Simulation summary

| Formula | Space group | System | Theory | Remark | Surface energy σ [J m⁻²] |
|---|---|---|---|---|---|
| GaPd<sub>2</sub>MgSr(100) | I-4m2, No. 119 | 6.3 Å film | HSE | doubtful: it includes the strain energy of another functional's geometry | 0.89 |
| V<sub>4</sub>SiSe<sub>8</sub>(001) | F-43m, No. 216 | 14.9 Å film | r²SCAN | doubtful: the cells may be in different spin or electronic states, so their differences needn't come from the stated change | 0.07 |
| CuAuSi(110) | F-43m, No. 216 | 4.0 Å film | HSE | doubtful: it includes the strain energy of another functional's geometry | 0.84 |
| VMo | P4/nmm | (100) surface, 12.2 Å film | r²SCAN | doubtful: the cells may differ in a second way, such as a distortion that only some of them made, so their differences needn't come from the stated change | 3.33 |
| SnIrNp(10-10) | P-62m, No. 189 | 6.3 Å film | SevenNet-0 (machine-learned potential) | - | 0.99 |
| Cs<sub>2</sub>TeCl<sub>4</sub>I<sub>2</sub>(101) | I4/mmm, No. 139 | 18.8 Å film | HSE | - | 0.04 |
| Cu<sub>3</sub>FeZr<sub>4</sub>(110) | P4/mmm, No. 123 | 11.3 Å film | HSE | doubtful: it includes the strain energy of another functional's geometry | 1.72 |
| RhTiP(10-10) | P-62m, No. 189 | 5.4 Å film | vdW-DF-cx | doubtful: it includes the strain energy of another functional's geometry | 2.72 |
| CrTl<sub>2</sub>NaCl<sub>6</sub>(10-10) | P-3m1, No. 164 | 6.0 Å film | HSE | - | 0.06 |
| PbHgSr(11-20) | P6<sub>3</sub>mc, No. 186 | 10.0 Å film | GGA-PBEsol | - | 0.68 |
| InMg<sub>6</sub>Ba<sub>2</sub>(100) | C2/m, No. 12 | 15.9 Å film | optB88-vdW | doubtful: it includes the strain energy of another functional's geometry | 0.52 |
| ordered Sc<sub>0.6</sub>Ga<sub>0.4</sub>N(010) | Immm, No. 71 | 6.7 Å film | HISS | doubtful: it includes the strain energy of another functional's geometry | 1.18 |
| V<sub>8</sub>N(100) | P4<sub>2</sub>/mnm, No. 136 | 8.6 Å film | r²SCAN | - | 2.92 |
| AlV<sub>3</sub>(110) | Fm-3m, No. 225 | 8.5 Å film | GGA-PBEsol | - | 2.42 |
| BaSbO<sub>2</sub>Cl(100) | Cmcm, No. 63 | 5.8 Å film | HSE | - | 0.61 |
| PtCaSi(001) | P2<sub>1</sub>3, No. 198 | 6.3 Å film | r²SCAN | - | 1.36 |
| silver indium telluride(010) | Pna2<sub>1</sub>, No. 33 | 13.6 Å film | MACE-MPA-0 (machine-learned potential) | - | 0.20 |
| Cu<sub>3</sub>NiPt(110) | Imm2, No. 44 | 4.2 Å film | AM05 | doubtful: it includes the strain energy of another functional's geometry | 2.09 |
| CaRhSi | P4/nmm | (100) surface, 8.2 Å film | DFT-LDA | doubtful: it includes the strain energy of another functional's geometry | 1.39 |
| Pt5Cu2Ga | Pbam | (100) surface, 13.4 Å film | GGA-PBEsol | - | 2.11 |
| MoSi2-type AlAu<sub>2</sub>(101) | - | 15.6 Å film | EAM (force field) | - | 1.12 |
| ZnRu<sub>2</sub>La<sub>6</sub>(010) | C2/m, No. 12 | 10.5 Å film | optB88-vdW | doubtful: it includes the strain energy of another functional's geometry | 1.05 |
| Mg4Zn3 | P63/m | (0001) surface, 11.5 Å film | r²SCAN | - | 0.71 |
| LaFeCN | P4/nmm | (100) surface, 9.0 Å film | GGA-PBEsol | - | 1.91 |